Calculated properties

Q: What does r2SCAN give for CaPtZn2Si [Imm2, No. 44]?
A: The volume is 17.8 Å³/atom.

Task: estimate the r2SCAN result for Zr3Ir2AuZn3 [P-62m, No. 189] (remark: metallic, and in good metals electrons carry most of the heat).
Answer: bulk over shear modulus 2.63, longitudinal sound speed 4.58 km/s, transverse sound speed 2.30 km/s, mean sound speed 2.58 km/s, Debye temperature 297 K and minimum lattice thermal conductivity 0.76 W/(m K)

Q: What does r2SCAN give for Sc2VRu5Si2 [P4/mbm, No. 127]?
A: The mean interband ε2 from 800 to 2500 nm is 18.

Q: What does r2SCAN give for Ta2Ru6C [Fm-3m, No. 225]?
A: The mean Bader basin volume (Ta) is 12.7 Å³, the mean Bader basin volume (Ru) is 15.0 Å³ and the mean Bader basin volume (C) is 6.7 Å³.

Task: estimate the r2SCAN result for SrAg(SeO3)2 [C2/c, No. 15].
Answer: energy of formation -1.30 eV/atom

Q: What does r²SCAN+U give for alpha-CoV2O6?
A: The Neel temperature is 6.5 K, the mean field temperature is 9.0 K, the Curie Weiss temperature is 5.2 K, the magnon bandwidth is 2.4 meV and the fastest magnon speed is 0.33 km/s.

Task: estimate the r²SCAN+U result for K2VF5·H2O [C2/c].
Answer: gap slope with pressure -15.1 meV/GPa, theoretical gap slope with log volume 0.44 eV, theoretical least direct gap slope with log volume 0.44 eV, log moment slope with log volume 0.01 and hydrostatic bulk modulus 28.9 GPa

Q: What does r²SCAN+rVV10 give for Rb4YAc3Se8 [R-3m, No. 166]?
A: The nearest neighbours (Y–Se) is 2.94 Å, the nearest neighbours (Ac–Se) is 3.10 Å and the nearest neighbours (Rb–Se) is 3.44 Å.

Task: estimate the HSE06 result for Li2HP3O9 [P1, No. 1].
Answer: theoretical least direct gap 7.87 eV and theoretical band gap with spin-orbit coupling 7.84 eV

Task: estimate the r2SCAN result for Mg3N2 [R-3c, No. 167].
Answer: gap slope with pressure 44.0 meV/GPa, theoretical gap slope with log volume -5.33 eV, theoretical least direct gap slope with log volume -5.33 eV and hydrostatic bulk modulus 121 GPa

Task: estimate the r2SCAN result for KGaAs2O7 [P-1, No. 2].
Answer: elastic constant (C24) 16.8 GPa, elastic constant (C25) -2.3 GPa, elastic constant (C26) -19.0 GPa, elastic constant (C34) 12.4 GPa, elastic constant (C35) -11.0 GPa and elastic constant (C36) -9.7 GPa

Task: estimate the r2SCAN result for V4MoRh5 [P4/mmm, No. 123].
Answer: energy of formation -0.36 eV/atom